According to HSE06 on r²SCAN geometries, an O atom (bonded to 4 Zn; 3.98 Å from the defect) at interstitial H (charge -1; as a hydroxyl; nearest metals Zn at 2.5 Å, Zn at 2.5 Å, Zn at 2.6 Å, Zn at 2.7 Å and In at 2.9 Å) in amorphous oxide of In and Zn in the atomic ratio 1:5 (remark: such values missed their lab check; a learned potential made the glass; it may ionize in a larger cell; metals trap two of the electrons, and in HSE06 such forms are almost never as stable as charge +1; includes a lasting rearrangement of the glass) has a quadrupole coupling C_Q of ¹⁷O of -1.72 MHz.

According to DD-PBE0 on HSE06 geometries, a Fe_{Ga}-As_{N} pair in alpha-GaN (charge 0, spin 5/2, about C3v symmetry, nucleus: Ga with 4 N at 1.96 to 1.97 Å, 5.62 Å from the atom with the most spin) has a quadrupole coupling eQVzz/h of ⁶⁹Ga of 5.77 MHz and a net spin on the atom (in its Voronoi cell) of 0.005 electrons.

According to r²SCAN+rVV10 on r²SCAN geometries, Ru_i in a-SiCN:H ([H] = 39 at.%) (charge state 0, averaged over cells) (remark: not checked against measurements; the glass is a bond-switching model; a lower path may be missing) has a barrier to migrate 10 Å from its lowest site of 2.78 eV.

At the HISS level, Zn on Al's site next to interstitial H in alpha-Al2O3 [R-3c] (net spin 1 μB at charge +1 and 0 μB at charge 0) (remark: such values missed their lab check) shows a vertical emission energy if radiative (electron capture at charge +1) of 6.68 eV and a vertical photoionization energy (hole release from charge +1) of 2.76 eV.

According to rev-vdW-DF2, the band of the Si-O stretch of OH bonded to Si (the 3rd highest in wavenumber of 3 such; 2 modes per cell) at the reacting site after the step O-SiHCl2* + H2O → O-SiHCl(OH)* + HCl (earlier: SiHCl3 binds at O-H and loses Cl as HCl) on amorphous SiO2 with a surface OH density of 4.1 nm⁻² (1.5 nm² per periodic cell) (remark: one small patch, and a learned potential made the glass; the product may have lower forms) has a mean length of the stretching bonds of 1.634 Å.

At the ωB97M-V/SMD//B3LYP-D4 level, the aqueous oxidation of the Si-Si bond of Si(OH)-Si at a corner of a ten-atom cage cut from silicon and capped with H, as on a (111) face (a cluster model of silicon) by H2O2 with HF (3 further explicit waters, etchant at 1 mol/L, its parts already together, multistep oxidation) (remark: this method missed its lab check) shows a Gibbs energy of the reactant complex relative to the separated reactants (25 °C) of 20.7 kJ/mol, a Gibbs energy of the first transition state relative to the separated reactants (Si-O forms and 3 H transfers, 25 °C) of 98.5 kJ/mol, a Gibbs energy of the intermediate relative to the separated reactants (adduct, 25 °C) of 88.9 kJ/mol, a Gibbs energy of the second transition state relative to the separated reactants (Si-O forms, Si-Si breaks, O-O breaks and 3 H transfers, 25 °C) of 103.3 kJ/mol and a Gibbs energy of the product complex relative to the separated reactants (25 °C) of -485.8 kJ/mol.

At the r²SCAN on r²SCAN+rVV10 geometries level, a substrate-free Hf0.5Zr0.5O2 film with a thickness of 6 cation layers, cut parallel to the (100) plane of the polar Pca21 crystal (polarization along c, alternating Hf and Zr planes, 2 O replaced by NH per 26 Å² cell on each surface) (remark: not checked against measurements; the bare film is only metastable) shows an energy change from the bare film (per O replaced by NH, taking up NH3 and giving off H2O, negative if favorable) of 1.126 eV.

At the RPBE//rev-vdW-DF2 level, the reaction RhCl(CO)2* → RhCl(CO)* + CO* on Rh(211) precovered with 7.5 CO per nm² (1.07 nm² cell) (remark: the saddle has no imaginary mode on a rigid slab; any barrier to entering the layer is left out; the saddle is mainly another motion than the bond's breaking) shows an energy of the transition state relative to the gas-phase reactant of -0.67 eV.

At the HSE06 level, Lu on Hf's site next to Ta on Hf's site in monoclinic HfO2 [P21/c] (charge +1, spin 1/2, about C1 symmetry, nucleus: Hf with 7 O at 2.03 to 2.29 Å, 2.14 Å from the atom with the most spin) shows a net spin on the atom (in its Voronoi cell) of -0.014 electrons, a net s spin on the atom (in its PAW sphere) of -0.001 electrons, a net p spin on the atom (in its PAW sphere) of -0.001 electrons and a net d spin on the atom (in its PAW sphere) of -0.014 electrons.

According to rev-vdW-DF2, the reaction of 1,3-cyclohexadiene (chd*) to cyclo[CH2CHCHCHCHCH]* + H* on CH2CHCH2-covered Ir(111) with 2.9 CH2CHCH2 per nm² (1.03 nm² cell, chd: 1,3-cyclohexadiene) (remark: the layer rearranges into a higher form than its reference, and a lower one may exist) has a C-H distance in the transition state (breaking bond) of 1.51 Å, a magnitude of the transition state's imaginary frequency (rigid slab) of 741 cm-1, a net Bader charge on the adsorbate in the transition state of -0.18 e and a zero-point correction to the forward barrier of -0.13 eV.

At the ωB97M-V//r²SCAN+rVV10 level, the ligand transfer F* + SiCl2(CH3)2 → Cl* + SiFCl(CH3)2, which hands Cl to a top In atom (originally bonded to 6 F) on (01-12) facet of InF3 (1.17 nm² slab cell) (remark: not checked against measurements) shows an energy of the most strongly bound state found (relative to the separated reactants) of -1.43 eV and a reaction energy (from the most strongly bound state found to the separated products) of 0.64 eV.

According to detailed balance with unit sticking on RPBE//rev-vdW-DF2, AlH3(N(CH3)3) adsorbed on Al-terminated D023-ZrAl3(110) (remark: the same calculation in rev-vdW-DF2 missed its lab check on binding energies; some starts fell apart, so it may be short-lived) has a log10 of the desorption rate constant in s⁻¹ (200 °C) of 8.4, a log10 of the desorption rate constant in s⁻¹ (300 °C) of 10.0 and a log10 of the desorption rate constant in s⁻¹ (400 °C) of 11.0.

According to LAK with a full core hole on r²SCAN geometries, an O atom (neighbours Zn at 1.95 Å (which has 4 O), In at 2.07 Å (5 O), In at 2.13 Å (5 O); 3.56 Å from the defect) at an O vacancy (charge 0; the missing O was bonded to 1 In and 3 Zn; nearest metals In at 1.5 Å, Zn at 1.9 Å, Zn at 2.2 Å, Zn at 2.9 Å and Zn at 3.3 Å) in amorphous oxide of In and Zn in the atomic ratio 1:1 (1 eV smearing, energy calibration from the experimental ZnO peak position) (remark: such values missed their lab check; a learned potential made the glass) has an onset of the O K-edge absorption (where the cross-section reaches 0.25 Mb) of 531.00 eV, a centroid of the O K-edge absorption (over 528 to 548 eV) of 538.44 eV, a peak energy of the O K-edge absorption (1st of 3 peaks) of 533.0 eV, a peak energy of the O K-edge absorption (2nd of 3 peaks) of 536.8 eV and a peak energy of the O K-edge absorption (3rd of 3 peaks) of 546.7 eV.

According to RPBE//r²SCAN+rVV10, the etch step (*Si)Si(OH)3 + HF(g) → *SiH + SiF(OH)3(g) (HF breaking the last Si-Si back bond; once the site has reacted with 2 H2O) on Si(110), with one H on each top Si atom (1.25 nm² cell) (remark: not checked against measurements) has an adsorption energy before reaction (negative if bound) of -0.22 eV.

According to LDA, oxygen-deficient ferroelectric o-phase HfO2 (Pca2_1), uncompensated, O-site vacancy fraction 1.56% ((001) film, biaxial strain of 0%, Hf32O63 cell, homogeneous reversal via Pbcm in which oxygen passes through the cation planes) (remark: the same calculation in r2SCAN+rVV10 missed its lab check; real films switch at far lower fields) has an intrinsic coercive field from the path's steepest slope (forward) of 18.9 MV/cm and an intrinsic coercive field from the path's steepest slope (backward) of 18.9 MV/cm.

According to RPBE ΔSCF on r²SCAN+rVV10 geometries, an N atom (in C4H11NSi; bonded to 2 C and Si, and to Ru of the surface) of reacted SiH3(NEt2) (split into C4H11NSi (on O and Ru) and 2 × H (on Ru)) on O(2×2)/Ru(0001) surface with hcp-site O at 1/4 ML coverage (adsorbate coverage of 0.99 per nm²) (remark: its lab check passed, but had no case like this; other products may be lower) has a core-level N 1s binding energy (from the Fermi level, calibrated to one measured line) of 398.59 eV.

At the PBEsol (partly with r²SCAN force constants) + T-matrix and Boltzmann transport level, Ce on Ga's site in ZnInGaO4 [R3m] (ordered model, charge +1, no free-carrier scattering, 1e20 defects/cm³, averaged over directions) (remark: the same calculation in r2SCAN missed its lab check on dopants that give free carriers; the real, disordered material conducts heat much less well) shows a lattice thermal conductivity at 300 K (with only the defect's mass change) of 21.3 W/(m K).

At the r2SCAN level, interstitial Cr in Dy2O3 [Ia-3] (remark: this charge state isn't settled) shows a Bader charge of the Cr atom (defect charge 0) of 0.48 e.

According to a mean-field microkinetic model on optB88-vdW//rev-vdW-DF2 (worse than guessing on published processes), thermal ALD of CuAl on Al/Cu-terminated η2-CuAl(001) (axes b < c < a) from [Cu(iPr-amd)]2, then Al(CH3)2Cl, then H2 (doses: 10 Pa for 2 s then 100 Pa for 10 s then 100 Pa for 10 s, with 5 s purges, iPr-amd: N,N'-diisopropylacetamidinate) (remark: this model missed its lab check; growth from the precursor alone may be false; the precursor already loosens a ligand as it lands; the model has no sink for the precursor's carbon, so any that stays limits growth; saturation is unsure, as dense layers rebuild the surface; self-limited growth, off the film's composition, with solid C favoured; not yet steady) has a net Al growth per cycle (300 °C) of 0.44 atoms/nm² and a net Cu growth per cycle (300 °C) of 1.0 atoms/nm².

According to HSE06 + one-dimensional multiphonon theory, Zr on Sc's site in cubic Sc2O3 [Ia-3] (on the Sc site with 6 O neighbours at a mean 2.12 Å, net spin 0 μB at charge +1 and 1 μB at charge 0) (remark: one charge is never the lowest (negative U); from an extrapolated curve; other routes probably dominate; such values missed their lab check badly, and real capture can be far faster) has a direct multiphonon capture cross-section at 300 K (electron capture at charge +1) of 9.6e-16 cm², a direct multiphonon capture cross-section at 150 K (electron capture at charge +1) of 5.2e-16 cm², a direct multiphonon capture cross-section at 450 K (electron capture at charge +1) of 1.5e-15 cm², a direct multiphonon capture coefficient at 300 K (electron capture at charge +1) of 1.1e-08 cm³/s and an activation energy of the capture cross-section near 300 K (electron capture at charge +1) of 0.03 eV.

According to HISS, an As vacancy with 2 added H near the interface of Al2O3 on As-terminated In0.5Ga0.5As(001) (depth 1.1 Å in the In0.5Ga0.5As, upper As-terminated (001) face against Al2O3, interface 1) (remark: one site in one model; not checked against measurements) has a passivation reaction energy (negative if exothermic) exchanging atoms with H2 molecules (Fermi level at mid-gap of In0.5Ga0.5As) of -0.63 eV.

At the LAK on r²SCAN geometries level, an O atom (bonded to 3 In; 3.99 Å from the defect) at an O vacancy (charge +2; the missing O was bonded to 3 In and 1 Ga; nearest metals In at 2.2 Å, Ga at 2.2 Å, In at 2.3 Å, In at 2.5 Å and In at 3.3 Å) in amorphous oxide of In and Ga in the atomic ratio 3:1 (remark: such values missed their lab check; a learned potential made the glass; the structure isn't a minimum in HSE06) shows a quadrupole coupling C_Q of ¹⁷O of 4.57 MHz.

At the HSE06 level, Co_{Zr} in Pb2ZrTiO6 [R3m, #160] (remark: this method missed its lab check on levels) shows a zero phonon line (electron capture at charge -1) of 2.63 eV, a relaxation energy (electron capture at charge -1) of 1.11 eV, a mean phonon energy (electron capture at charge -1) of 66 meV, a classical barrier to nonradiative capture (electron capture at charge -1) of 0.52 eV, an emission peak if radiative (electron capture at charge -1) of 1.52 eV and an emission width at 300 K (electron capture at charge -1) of 0.69 eV.

According to B3LYP-D4/C-PCM, INT2 for Ga–N bond cleavage in GaCl2(H2O)-NHGa(OH)2(H2O) (GaN cluster model) by aqueous HF2⁻ (3 further explicit waters, etchant at 1 mol/L, a path on which the metal first binds the new group; at this point: with the bond whole and a new group other than water on the metal) has a Ga-N distance (bond to the leaving group) of 2.007 Å.

According to rev-vdW-DF2, the surface reaction Al(dmap)(CH3)2* -> Al(CH3)2* + dmap* over the Al-terminated (10-11) surface of Ni2Al3 (dmap: 1-dimethylamino-2-propoxide) (remark: the barrier may be too low, as DFT didn't follow the whole path; DFT didn't follow the whole path) has a Al-N distance in the transition state (breaking bond) of 2.95 Å, a magnitude of the transition state's imaginary frequency (rigid slab) of 80 cm-1, a net Bader charge on the adsorbate in the transition state of -1.52 e and a zero-point correction to the forward barrier of -0.04 eV.

At the HSE06 level, Ba_{Bi} in rhombohedral Bi2Te3 [R-3m, #166] (remark: spin-orbit coupling matters here, and is left out; a charge may not be stable; this method missed its lab check) shows a transition level above valence band (+1/-1) of 0.03 eV and a transition level below conduction band (+1/-1) of 0.83 eV.

According to r²SCAN+rVV10, tetragonal (P42/nmc) ZrO2 with Y on 12.5% of the cation sites and compensating vacancies on 3.12% of the O sites (clamped to the polar phase's (001) plane at -2% biaxial strain, in its own lowest orientation, one quasi-random Zr28Y4O62 cell) has a mean Born effective charge of Y of 3.99 e, a mean Born effective charge of Zr of 5.40 e and a mean Born effective charge of O of -2.69 e.

According to HSE06, a Ga vacancy near the interface between HfO2 and GaN(0001) (1.6 Å inside GaN from its N-polar (000-1) interface with HfO2 (interface 2), bonded to 4 N) (remark: one site in one model; the defect moves or rebonds away from this site; includes a wider rearrangement of the stack; not converged with the cell's size; this method missed its lab check) has an effective correlation energy U (charge +3) of -0.37 eV.

According to HSE06, an O vacancy with added NH near the interface of Al2SiO5 on GaN(0001) (0.8 Å into amorphous Al2SiO5 from interface 1 (Ga face, (0001), of GaN)) (remark: one site in one model; a lower structure may be missing; not checked against measurements) has a passivation reaction energy (negative if exothermic) exchanging atoms with N2 molecules and H2 molecules (Fermi level at mid-gap of GaN) of -0.32 eV and a passivation reaction energy (negative if exothermic) from NH3, releasing H2 (Fermi level at mid-gap of GaN) of 0.79 eV.

At the HSE06 level, Ti_{i} in 1T-HfS2 [P-3m1, #164] (remark: a lower state may be missing; a less sure level; may be too deep; less sure for a partly filled d or f shell; this method missed its lab check) shows a transition level above valence band (+2/+1) of 1.67 eV and a transition level below conduction band (+2/+1) of 0.19 eV.

At the HSE06 on r²SCAN geometries level, an O atom (bonded to 3 In and 1 Ga; 3.51 Å from the defect) at interstitial H (charge +1; as a hydroxyl; nearest metals In at 2.5 Å, In at 2.5 Å, In at 2.6 Å, In at 2.9 Å and Ga at 3.0 Å) in amorphous oxide of In and Ga in the atomic ratio 2:1 (remark: such values missed their lab check; a learned potential made the glass) shows a quadrupole coupling C_Q of ¹⁷O of 3.65 MHz.

At the RPBE on r²SCAN geometries level, Os_{i} in Mo2C [Pbcn, #60] (remark: not checked against measurements) shows a solution energy (against bulk Os) of 6.09 eV.